Calculated properties

* rhombohedral In5BN6 (R3): WC (remark: doubtful: the gap is so narrow that the bands may be inverted) hole mass (harmonic mean over directions) 0.694 m_e
* rhombohedral Pb2OS (R-3m): MACE-MPA-0 (machine-learned potential) volume 22.2 Å³ per atom
* BaIn2Te4, two-dimensional crystal, on the lattice of BaBi2Te4: r2SCAN ionization potential 6.10 eV
* monoclinic InAu7O4 (C2/m): r2SCAN (remark: doubtful) hole mass (harmonic mean over directions) 0.992 m_e